Simulation summary

| Formula | Space group | System | Method | Result |
|---|---|---|---|---|
| trigonal Cs3Au2N3 | P-3m1 | - | r2SCAN+rVV10 | density 5.73 g/cm³; energy above competing phases 74 meV/atom; cohesive energy 3.27 eV/atom |
| tetragonal Pd3AgCd4 | P4/mmm | non-spin-polarized | DFT (r2SCAN) | bulk modulus 113 GPa |
| Rb2NiCl5 | P4/mmm | - | r2SCAN+U+rVV10 | volume 28.1 Å³/atom |
| cubic Rb3BiF6 | Fm-3m | - | DFT (PBE) | volume 24.2 Å³/atom |
| hexagonal Ti3Ni3AlSi2 | P-62m | - | DFT (r2SCAN) | net moment 0.00 μB/atom |
| tetragonal BaCu2S2 | I4/mmm | - | DFT (r2SCAN) | electronic permittivity by r2SCAN 8.36 |
| monoclinic BiCu2I5 | Cm | - | r2SCAN+rVV10 | density 5.84 g/cm³; energy above competing phases 39 meV/atom; cohesive energy 2.57 eV/atom |
| monoclinic BeMnVO7 | P21 | - | DFT (PBE) | calculated least direct gap 1.11 eV |
| AgV2S4 | I41/amd | - | DFT (r2SCAN) | net moment 0.43 μB/atom |
| NaCaNi4As4 | P4/mmm | element: Ni | PBEsol, harmonic | lowest optical phonon at Γ (negative if imaginary) by PBEsol 48 cm⁻¹; highest phonon at Γ without the LO shift by PBEsol 254 cm⁻¹; lowest phonon among the waves that double the cell (negative if imaginary) by PBEsol 33 cm⁻¹; most imaginary phonon (negative, or 0 if there is none) by PBEsol 0 cm⁻¹; top of the phonon spectrum by PBEsol 254 cm⁻¹; mean phonon frequency by PBEsol 166 cm⁻¹ |
| monoclinic NaMoO2 | C2/m | - | DFT (r2SCAN) | net moment 0.00 μB/atom |
| Na5CoO2S | P4/mmm | - | DFT (r2SCAN) | net moment 0.00 μB/atom |